First-principles data

PBE gives GeSi₃O₈ (Cmmm, No. 65) (-1.5% (010) biaxial strain) a strain energy of 9.337 meV per atom and a mean in-plane stress σ_∥ (positive = tensile) of -12.15 GPa.
GFN1-xTB (tight binding) predicts that GeSi₇ (Cm, No. 8) (under 1.5 GPa) (remark: without LO-TO splitting) has a highest Γ-point phonon frequency of 456 cm^-1.
r2SCAN predicts that Co₂S₂O₉ (Fdd2, No. 43) has a maximum spin magnetic moment on a single atom of 1.140 Bohr magnetons.
PBEsol predicts that TaNbP₂ (Pc, No. 7) (-2% (001) biaxial strain) (remark: without LO-TO splitting) has a highest Γ-point phonon frequency of 435 cm^-1.
PBEsol predicts that SnGa₄Se₇ (Pc, No. 7) (+1% strain along the [001] axis, no transverse cell relaxation) has a conduction-band effective mass of 0.25 mₑ.
PBE predicts that AgAlB₄C₄ (P2/m, No. 10) (uniaxial strain ε = +0.5% along [001]) has a V/N of 10 Å3/atom.
HSE06@PBE gives Ge₃Si₃N₈ (Pm, No. 6) a calculated band-gap energy of 4.6 eV.
LDA gives Y₂NF₂Br (P6̄m2, No. 187) (under 1.5 GPa) a V/N of 17 Å3/atom.
rev-vdW-DF2 gives BePbSTe (R3m, No. 160) (remark: doubtful) a near-Fermi-level density of states (DOS, window half-width ≈ 0.2 eV) of 0.257 states/eV per atom.
PBE gives YSc₂Al₂N₅ (R3m, No. 160) (under 3 GPa) a conduction-band effective mass of 0.32 mₑ.
WC predicts that LaLuO₃ (P3m1, No. 156) has a V/N of 14 Å3/atom.
PBEsol gives SrSc₂HfO₆ (Imm2, No. 44) (+1.5% biaxial strain parallel to (001), zero out-of-plane strain) a nearest-neighbor distance averaged over all atoms of 2.071 Å, a shortest bond length from Hf to its first coordination sphere of 2.005 Å and a maximum first-shell Hf–neighbour separation r_max of 2.091 Å.
PBE predicts that Ba3Zr2S4Te3 (I4mm) (at 2 GPa) has a near-Fermi-level density of states (DOS, window half-width ≈ 0.4 eV) of 0.160 states/eV per atom.
PBE+D3(BJ) gives SnPtS4 (P2/m) a V/N of 20 Å3/atom.
SevenNet-l3i5+D3(BJ) (machine-learned potential) gives Li₈GeO₆ (R3̄, No. 148) an elastic stiffness constant C44 of 80.21 GPa, a ν_H of 0.231, a v_L (polycrystal) of 7.854 km/s, a polycrystalline transverse sound velocity of 4.643 km/s and a Θ_D (elastic) of 767.2 K.
PBE+D3 predicts that InGa₆As₂Sb₅ (R3m, No. 160) has a V/N of 29 Å3/atom.
PBE predicts that Sr₂HfTiO₆ (Amm2, No. 38) (-2.4% biaxial strain parallel to (001), zero out-of-plane strain) (remark: doubtful) has a conduction-band effective mass of 1.48 mₑ.
MACE-MPA-0+D3(BJ) (machine-learned potential) predicts that In4SeS3 (P-6m2) has a Voigt–Reuss–Hill shear modulus of 21.74 GPa, an E_VRH of 54.57 GPa, a highest zone-center phonon frequency of the computed cell of 301.2 cm^-1, an energy difference ΔE with respect to the P3m1 ordered configuration of 0.024 meV per atom and a ν_H of 0.255.
PBE0@PBE gives a nanosheet of Ga₃TeSeS (biaxial in-plane strain ε = +1.5%) a calculated minimum direct energy gap of 3.018 eV.
PBEsol gives MgAl₄GeN₆ (Cm, No. 8) a ΔH_f of -1.2 eV per atom.
PET-OMat-S (machine-learned potential) gives InAlNSb (P3m1, No. 156) a bulk modulus B of 65 GPa.
PBE predicts that TaVSe₅ (I4mm, No. 107) (under 1.5 GPa) has a ΔV/V_0 of -4.086 %.
r2SCAN gives Ge6SeTe5 (Cm) (-1% biaxial strain in the (001) plane) a calculated band-gap energy of 0.5 eV.
SevenNet-l3i5 (machine-learned potential) predicts that In₂Ga₃AlN₆ (Cm, No. 8) (remark: without LO-TO splitting) has a highest Γ-point phonon frequency of 686 cm^-1.
PBE gives Lu₄AlNbO₁₀ (Cc, No. 9) (-3.6% (100) biaxial strain) (remark: doubtful) a conduction-band effective mass of 4.32 mₑ.
PBE gives Al₃ScN₄ (P4̄3m, No. 215) (uniaxial strain ε = -0.8% along [110]) a calculated density of 3.259 g cm⁻³, a nearest-neighbor distance averaged over all atoms of 1.944 Å, a shortest bond length from N to its first coordination sphere of 1.926 Å, a maximum first-shell N–neighbour separation r_max of 2.061 Å and a mean transverse normal strain of 0.233 %.
HSE06 predicts that ZnS2O5 (Pbcn) has a calculated minimum direct energy gap of 4.980 eV.
PET-OMat-S (machine-learned potential) predicts that LaBiAl₂O₆ (R32, No. 155) has a V/N of 11 Å3/atom.
PET-OMat-S (machine-learned potential) gives GeSi₅C₂ (R3m, No. 160) (+2% (0001) biaxial strain) a strain energy of 5.692 meV per atom and a mean in-plane stress σ_∥ (positive = tensile) of 3.106 GPa.
PBEsol gives anatase HfO₂ (I4₁/amd, No. 141) (-1% (001) biaxial strain) a strain energy of 2.667 meV per atom and a mean in-plane stress σ_∥ (positive = tensile) of -2.941 GPa.
HSE06 predicts that zinc blende CdTe has a calculated minimum direct energy gap of 1.455 eV. As measured, CdTe (F-43m) has a band gap of 1.44 eV (β, 300 K).
rSCAN predicts that InGaSe2 (I222) (remark: doubtful: it includes the strain energy of another functional's geometry) has a ΔH_f of -0.5 eV per atom.